Calculated properties

Crystal; Symmetry; System; Theory; Remark; Result
amorphous indium-zinc oxide (1:3 In:Zn); -; "H atom (neighbours Zn at 1.73 Å (which has 4 O), Zn at 2.13 Å (5 O); nearest O at 2.12 and 2.66 Å) with the most spin in its sphere at interstitial H (charge 0; as H on metal; nearest metals Zn at 1.7 Å, Zn at 2.1 Å, Zn at 2.8 Å, Zn at 3.0 Å and Zn at 3.1 Å)"; HSE06 on r²SCAN geometries; "a learned potential made the glass; the structure isn't a minimum in HSE06; this form is never the stable one in HSE06"; "isotropic ¹H hyperfine coupling 972 MHz; principal ¹H hyperfine value (smallest in size) 970 MHz; principal ¹H hyperfine value (middle in size) 972 MHz; principal ¹H hyperfine value (largest in size) 974 MHz"
amorphous indium-gallium oxide (1:2 In:Ga); -; "In atom (with a share of the trapped electrons; neighbours O at 2.08, 2.13 and 2.26 Å; nearest metal Ga at 2.59 Å; 3.59 Å from the defect) at interstitial H (charge -1; as a hydroxyl; nearest metals In at 2.6 Å, In at 2.7 Å, Ga at 2.9 Å, Ga at 3.0 Å and Ga at 3.2 Å)"; HSE06 on r²SCAN geometries; "such values missed their lab check, which had only other elements; a learned potential made the glass; metals trap two of the electrons, and in HSE06 such forms are almost never as stable as charge +1; includes a lasting rearrangement of the glass"; "quadrupole coupling C_Q of ¹¹⁵In -453 MHz; field-gradient asymmetry η 0.37"
Al(CH₂CHCH₂)(CH₃) on the Al/Ni-terminated (110) surface of NiAl; -; -; optB88-vdW//rev-vdW-DF2; the same calculation in rev-vdW-DF2 missed its lab check; formation energy (against Al(s), CH4(g) and H2(g)) 2.40 eV
2H-WS2 (P63/mmc) with V on 2% of the W sites (3.7×10²⁰ cm⁻³); -; bulk layered crystal, periodic array of neutral dopants, at the undoped r2SCAN+rVV10 lattice, no spin-orbit coupling; TASK on r²SCAN+rVV10 geometries; not checked against measurements; "shift of the valence band edge on doping (aligned at the host's cores) 0.058 eV; spectral weight kept by the valence band edge 97 %; share of the valence band edge on V 5.0 %; shift of the conduction band edge on doping (aligned at the host's cores) 0.019 eV; spectral weight kept by the conduction band edge 99 %; share of the conduction band edge on V 2.3 %"
an isolated pair of neutral Na and Hf atoms; -; lowest electronic state found, head-on collision, by centre-of-mass energy; scalar-relativistic CCSD(T); "not checked against measurements; lacks spin-orbit coupling, which matters here"; "distance of closest approach (at 3 eV) 1.965 Å; distance of closest approach (at 10 eV) 1.581 Å; distance of closest approach (at 30 eV) 1.287 Å; distance of closest approach (at 100 eV) 0.979 Å"
O-deficient Sc-doped monoclinic ZrO₂ (P21/c), 6.25% of cations replaced by Sc, 1.56% of O sites vacant to balance the dopant and 1.56% more vacant and uncompensated; -; fully relaxed, single Zr₃₀Sc₂O₆₂ SQS; HSE06 on r²SCAN+rVV10 geometries; not checked against measurements; "highest filled level relative to the polar Pca21 phase's (aligned at the anions) -0.09 eV; lowest empty level relative to the polar Pca21 phase's (aligned at the anions) -0.02 eV"
O loss from MoO₂* to form MoO* and O* on the Si-terminated (112) facet of tetragonal-phase MoSi₂ already carrying 16.9 Si adatoms per nm²; -; surface cell area 1.24 nm²; harmonic transition-state theory on optB88-vdW//rev-vdW-DF2; "the same calculation in rev-vdW-DF2 missed its lab check on clean surfaces' barriers; the surface itself rearranges; the layer rearranges into a lower form than its reference; the layer has a lower arrangement that the search missed; the barrier may be far too high, as the path may not begin at the reactant's lowest pose; counts from the reactant's rearranged layer; no saddle was found on the path"; "log10 of the forward rate constant in s⁻¹ (200 °C) -1.0; log10 of the forward rate constant in s⁻¹ (300 °C) 1.5; log10 of the forward rate constant in s⁻¹ (400 °C) 3.3; log10 of the backward rate constant in s⁻¹ (300 °C, per site at unit coverages) 1.6"
bare Pt(111) following oxygen adsorption, 22.5 × 10¹⁴ cm⁻² O added; -; 0.80 nm² surface cell; r²SCAN+rVV10; "a rebuilt layer, which a real surface needn't reach; r2SCAN+rVV10's magnetism here may be an artefact; this method missed its lab check on level shifts"; "work function 6.23 eV; change in work function from the unmodified surface 0.43 eV"
hydrogen-terminated 4H-SiC (0001̄) with bilayer-height steps; -; reaction H* → H(g) (desorption of a radical) at a surface Si atom at a step's edge, 2.62 nm² surface cell; RPBE//r²SCAN+rVV10; not checked against measurements; desorption energy 3.68 eV
Nb single atom + 2 V_S (adjacent, both top layer) in free-standing 1H-MoS₂ monolayer; -; where the adatom comes to rest from above, 2D periodic sheet model with 79 atoms; r²SCAN+rVV10; -; "highest filled level relative to the vacuum (on the atom's side) -5.24 eV; lowest empty level relative to the vacuum (on the atom's side) -4.67 eV"
clean Cu(111); -; "(cyclopentadienyl)tris(dimethylamido)hafnium adsorbed on a full inhibitor layer of benzotriazole (bound by benzotriazole → C6H4N3* + ½ H2; 4.7 per nm²), 1.48 nm² supercell"; rev-vdW-DF2//r²SCAN+rVV10; not checked against measurements; molecular adsorption energy (negative if bound) -0.56 eV
gas-phase reaction e + Ni(C₂H₄)(CO) → CO⁺ + Ni(C₂H₄) + 2e; -; -; CCSD(T)//ωB97X-D3(BJ); "not checked against measurements; some of this molecule's thresholds have a large triples correction"; thermochemical threshold energy at 0 K 16.07 eV
amorphous InGaZnO4 of low density (4.75 g/cm³); -; O atom (neighbours Ga at 2.03 Å (which has 5 O), In at 2.09 Å (5 O), In at 2.16 Å (4 O), Zn at 2.21 Å (4 O)), defect-free, quenched sample 1, 1 eV broadening, energy scale calibrated to ZnO's measured peak; LAK with a full core hole on r²SCAN geometries; "not checked against measurements; a learned potential made the glass"; "peak cross-section of the O K-edge absorption (1st of 3 peaks) 0.97 Mb; peak cross-section of the O K-edge absorption (2nd of 3 peaks) 0.94 Mb; peak cross-section of the O K-edge absorption (3rd of 3 peaks) 0.65 Mb"
amorphous SiO2 with 4.1 OH per nm²; -; "reaction C2F3O2* + H* → CF3COOH at a full inhibitor layer of CF3COOH (bound by CF3COOH + OH* → C2O2F3* + H2O; 3.4 per nm²), 1.45 nm² cell"; transition-state theory on optB88-vdW//r²SCAN+rVV10; "r2SCAN+rVV10 missed its lab check on layers' densities and losses; a lower path may exist; one patch of a glass that a learned potential made; the adsorbed product is no minimum; the loss may only thin the layer; the products lie above the transition state; the slab has a lower form"; "log10 of the net rate per site in s⁻¹, ignoring competing reactions (150 °C) 3.5; log10 of the net rate per site in s⁻¹, ignoring competing reactions (250 °C) 6.3; log10 of the net rate per site in s⁻¹, ignoring competing reactions (350 °C) 8.0; log10 of the net rate per site in s⁻¹, ignoring competing reactions (450 °C) 8.9"
BBr* on W(110); -; -; rev-vdW-DF2; -; "shortest bond from adsorbate B to surface W 2.19 Å; B-Br bond length within the adsorbate 1.94 Å"
β-Ga2O3; C2/m; Ca on Ga's site next to interstitial H, charge 0, at a 6-fold site of Ga, C1 symmetry, local vibrational mode: the 3rd highest of 3, a bend or wag of H across its bond to O; r²SCAN; -; isotope shift of the harmonic wavenumber (¹⁸O in place of ¹⁶O at an O 1.00 Å from the defect's H) -2.6 cm-1
reaction Mo((CH3)3CN)2(N(CH3)2)2* → Mo((CH3)3CN)2(CH3NCH2)(N(CH3)2)* + H* on Mo(321); -; -; optB88-vdW//rev-vdW-DF2; this method puts whole depositions too far uphill; reaction energy (each species adsorbed separately) -1.33 eV
thermal ALD of NiSi on Ni/Si-terminated NiSi(111) from Ni(Me-amd)2, then SiH4, then H2; -; doses: 10 Pa for 2 s then 100 Pa for 10 s then 100 Pa for 10 s, with 5 s purges, Me-amd: N,N'-dimethylacetamidinate; a mean-field microkinetic model on r²SCAN+rVV10//rev-vdW-DF2 (worse than guessing on published processes); "this model missed its lab check; growth from the precursor alone may be false; the precursor already loosens a ligand as it lands; the model has no sink for the precursor's carbon, so any that stays limits growth; no growth of NiSi, with solid C favoured; that may be false, as this functional puts deposition too far uphill; not yet steady"; "net Ni growth per cycle (100 °C) 0.029 atoms/nm²; net Si growth per cycle (100 °C) 0.00 atoms/nm²"
TeH + I⁻ channel of DEA to gaseous TeHI; -; -; CCSD(T)//ωB97X-D3(BJ); not checked against measurements; thermochemical threshold energy at 0 K -1.43 eV
amorphous indium-gallium oxide (1:1 In:Ga); -; "O atom (of a hydroxyl; neighbours Ga at 1.96 Å (which has 5 O), In at 2.09 Å (6 O); H at 1.008 Å; 1.01 Å from the defect) at interstitial H (charge +1; as a hydroxyl; nearest metals Ga at 2.5 Å, Ga at 2.7 Å, In at 2.7 Å, In at 2.7 Å and Ga at 2.8 Å)"; LAK ΔSCF on r²SCAN geometries; "a learned potential made the glass; without the cell's charged background, about 0.2 eV higher per unit of positive charge"; core-level O 1s binding-energy shift (relative to its element's mean in the defect-free film) 1.24 eV
gaseous SnH2(vinyl); -; name: dihydrido(vinyl)tin; ωB97X-D3(BJ); -; "Hirshfeld charge on the Sn atom 0.31 e; Hirshfeld charge on each lone H on the central Sn -0.09 e; Hirshfeld charge on the vinyl ligand -0.13 e; Hirshfeld spin population on the Sn atom 0.77; Hirshfeld spin population on each lone H on the central Sn 0.06; Hirshfeld spin population on the vinyl ligand 0.12"
gaseous pyridazine; -; -; ωB97M-V//ωB97X-D3(BJ); -; "vertical ionization energy 9.21 eV; adiabatic ionization energy 8.61 eV"
zinc-blende InP; F-43m; F on P's site, neutral, F relaxed off the site, like an interstitial beside a vacancy; r²SCAN + T-matrix and Boltzmann transport; "this method missed its lab check; rough, as an atom is too loosely held to be harmonic"; "lattice thermal conductivity at 300 K (1e17 defects/cm³) 63.0 W/(m K); lattice thermal conductivity at 300 K (1e18 defects/cm³) 55.3 W/(m K); lattice thermal conductivity at 300 K (1e19 defects/cm³) 34.4 W/(m K); lattice thermal conductivity at 300 K (1e20 defects/cm³) 14.9 W/(m K)"
hafnium(IV) silicate (HfSiO₄); I4₁/amd; point defect Mo_{Si}; r²SCAN with HSE06 band edges; "less sure for a partly filled d or f shell; the host's gap may be too narrow"; "transition level above valence band (-1/-3) 6.29 eV; transition level below conduction band (-1/-3) 0.96 eV"
intermediate species in the vapor-phase ligand exchange of Rh(CH₂CHCH₂)(CO)₂ with AlCl₃ producing RhCl(CO)₂ and Al(CH₂CHCH₂)Cl₂; -; in the singlet state, with the new bonds and those yet to be cleaved; r²SCAN-D4//ωB97X-D3(BJ); not checked against measurements; enthalpy at 298 K relative to the separated reactants -62.0 kJ/mol
the 180° domain wall on (21-30) in wurtzite BN; -; an IDB* with a kink every 2½ cells, whose step moves those kinks, at -4% biaxial strain across the polar axis; r²SCAN+rVV10; "not checked against measurements; small changes of the gap are unreliable"; "calculated band gap (of a single domain, on the supercell's k-mesh) 5.33 eV; calculated band gap (with the walls, on the supercell's k-mesh) 5.39 eV; valence band edge relative to a single domain's -0.02 eV; conduction band edge relative to a single domain's 0.05 eV"
an O vacancy near the interface of amorphous ZrO2 on amorphous Al2O3; -; 2.0 Å into the amorphous Al2O3 from interface 2, at a site bonded to 3 Al + 1 Zr; r²SCAN; "one site in one model; includes a wider rearrangement of the stack; not converged with the cell's size; a lower structure may be missing; the same calculation in HSE06 missed its lab check"; effective correlation energy U (charge +1) -1.06 eV
surface reaction pentane-2,4-dionate(a) → CH₃C(O)CHC(CH₂)O(a) + H(a) over Al/Co-terminated CoAl(110); -; acac: acetylacetonate; harmonic transition-state theory on RPBE//rev-vdW-DF2; -; "log10 of the forward rate constant in s⁻¹ (200 °C) 6.2; log10 of the forward rate constant in s⁻¹ (300 °C) 7.4; log10 of the forward rate constant in s⁻¹ (400 °C) 8.2; log10 of the backward rate constant in s⁻¹ (300 °C, per site at unit coverages) 4.3"
the reaction CoCl2* + SiI3* → CoCl* + SiClI3* on Si-terminated CoSi2(111); -; -; rev-vdW-DF2; this method puts whole depositions too far uphill; reaction energy (each species adsorbed separately) 0.96 eV
breakdown of CCHCH₂CCCHCHC already adsorbed on rhodium (211) into CCH₂CHC* and CCHCHC*; -; -; rev-vdW-DF2; this method missed its lab check; activation barrier from the adsorbed reactant 1.60 eV
the gas-phase dissociative electron attachment e⁻ + Mg(vinyl)2 → Mg(vinyl)⁻ + C2H3; -; -; CCSD(T)//ωB97X-D3(BJ); not checked against measurements; thermochemical threshold energy at 0 K 2.07 eV
clean Ru(0001); -; "H2 adsorbed on a full inhibitor layer of methanesulfonic acid (bound by MeSO3H → CH3SO3* + ½ H2; 5.7 per nm²), 1.57 nm² supercell"; transition-state theory on r²SCAN+rVV10; "this method missed its lab check on layers' densities and losses; the reference surface relaxed to a lower form"; "Arrhenius activation energy of molecular desorption (250 °C) 0.68 eV; log10 of the prefactor of molecular desorption in s⁻¹ (250 °C) 14.8; log10 of the rate constant of molecular desorption in s⁻¹ (150 °C) 6.8; log10 of the rate constant of molecular desorption in s⁻¹ (250 °C) 8.3; log10 of the rate constant of molecular desorption in s⁻¹ (350 °C) 9.4; log10 of the rate constant of molecular desorption in s⁻¹ (450 °C) 10.1"